Crystal; Space group; System; Functional; Remark; Substitution energy [eV]
CuIrMo6; #200; substitutional Pt on the Cu site, on 1 of 4 sublattice sites; HSE06; -; -1.23
NiCoHfSi3; #160; substitutional Al on the Ni site, on 1 of 4 sublattice sites; HSE06; -; 0.94
AlGaScN3; #186; substitutional C on the N site (next to 3 Al and 1 Sc), on 1 of 18 sublattice sites; HSE06; doubtful: it includes the strain energy of another functional's geometry; 4.00
Al4InAg3La2; #115; substitutional Li on the Ag site (5-fold site), on 1 of 12 sublattice sites; MACE-MPA-0 (machine-learned potential); -; 0.69
Ca2RuIrSn4; Amm2; Hf substituting for Ca (next to 3 Ir and 10 Sn), 1 in 8; HSE06; -; 0.79
NiAs-type TiS; -; substitutional Ta on the Ti site, on 1 of 18 sublattice sites; HSE06; doubtful: it includes the strain energy of another functional's geometry; 1.23
AlLuB2O6; #148; substitutional Zn on the Al site, on 1 of 4 sublattice sites; HSE06; -; 7.14
Pb3S2Se; #123; substitutional Al on the Pb site (next to 5 S and 1 Se), on 1 of 12 sublattice sites; HSE06; doubtful: it includes the strain energy of another functional's geometry; -0.41
Al2Cu4HfSr; #187; substitutional Co on the Cu site (7-fold site), on 1 of 16 sublattice sites; PBEsol; -; 0.14
Cd2GeAs4; Pnma; V substituting for Cd, 1 in 8; HSE06; -; -0.42
LiNbO3-type TiZnO3; -; substitutional Ni on the Ti site, on 1 of 8 sublattice sites; vdW-DF2; doubtful: it includes the strain energy of another functional's geometry; 8.18
ZnRa2TeO6; #225; substitutional Sb on the Zn site, on 1 of 4 sublattice sites; PET-MAD-S 1.6 (machine-learned potential); -; 2.62
AuPt3Sb8; #148; substitutional Sn on the Sb site (next to 1 Au, 2 Pt and 1 Sb), on 1 of 16 sublattice sites; r2SCAN; -; -0.09
PdVZr2N; #123; substitutional C on the N site, on 1 of 6 sublattice sites; PBEsol; doubtful; 2.24
Al2Ni2Sc; #129; substitutional Lu on the Sc site, on 1 of 8 sublattice sites; MACE-MPA-0 (machine-learned potential); -; -0.14
Cu5Mg; #191; substitutional Zn on the Mg site, on 1 of 6 sublattice sites; AM05; doubtful: it includes the strain energy of another functional's geometry; 0.93
purple plague (Al2Au); #225; substitutional vanadium on the Au site, on 1 of 8 sublattice sites; PBEsol; doubtful; 3.02
CdMgSTe; #24; substitutional Cl on the S site, on 1 of 8 sublattice sites; HSE06; doubtful: it includes the strain energy of another functional's geometry; 0.89
TaS2; #166; substitutional F on the S site (site 1 of 2), on 1 of 16 sublattice sites; HSE06+D3(BJ); -; -1.35
MoSi2; Pnma; As substituting for Si (10-fold site), 1 in 16; HSE06; -; 0.68
AlWO4; #12; substitutional Sb on the W site, on 1 of 6 sublattice sites; r2SCAN; doubtful: it includes the strain energy of another functional's geometry; 2.76
CdIn2O4; I41/amd; Cr substituting for Cd, 1 in 4; r2SCAN; doubtful: the run may have ended in a false, metastable or unconverged electronic or spin state; 0.08
Y4Bi3; I-43d; Sb substituting for Bi, 1 in 12; optB88-vdW; doubtful: it includes the strain energy of another functional's geometry; -0.62
Au2MgCaBa; #119; substitutional Zn on the Mg site, on 1 of 5 sublattice sites; vdW-DF2; -; -0.21
Pd3CuSe6; R3; C substituting for Se (site 1 of 2), 1 in 24; PBEsol; -; 3.93
NiSrSi3; #107; substitutional Ge on the Si site (5-fold site), on 1 of 27 sublattice sites; optB88-vdW; doubtful: it includes the strain energy of another functional's geometry; -0.04
ZnHgTe2; #3; substitutional Li on the Zn site (site 2 of 2), on 1 of 6 sublattice sites; MACE-MPA-0 (machine-learned potential); -; -0.69
Au2InSn3; P-6m2; Zn substituting for Sn (site 4 of 4), 1 in 18; PET-OMat-S (machine-learned potential); -; 0.17
Ta2HfN; #129; substitutional Mo on the Hf site, on 1 of 8 sublattice sites; PBEsol; -; 2.56
Sn4Zn3CuBa2; #21; substitutional Ge on the Sn site (site 1 of 3), on 1 of 12 sublattice sites; HSE06; -; 0.30
PtRb2H6; #225; substitutional Cs on the Rb site, on 1 of 16 sublattice sites; MS-B86bl; doubtful: it includes the strain energy of another functional's geometry; 0.04
Ir2La2O7; #227; substitutional F on the O site (next to 4 La), on 1 of 28 sublattice sites; HSE06; -; -0.76